First-principles data

crystal  system  functional  remark  initial-state O 1s binding-energy shift (relative to its element's mean in the defect-free film) [eV]  initial-state O 1s binding-energy shift (relative to the same atom without the defect) [eV]
a-InGaZnO<sub>4</sub> (cooling rate 270 K/ps)  O atom (bonded to 1 In and 2 Ga; 3.17 Å from the defect) at an O vacancy holding one H (charge -1; as H on metal; the missing O was bonded to 2 In and 1 Ga; nearest metals In at 1.8 Å, Ga at 2.1 Å, In at 2.4 Å, In at 3.5 Å and Ga at 3.5 Å)  DFT-r2SCAN  not checked against measurements; a learned potential made the glass; it may ionize in a larger cell; metals trap two of the electrons, and in HSE06 such forms are almost never as stable as charge +1; without the cell's charged background, about 0.2 eV higher per unit of positive charge; with the core hole its sign may differ  -0.27  -0.04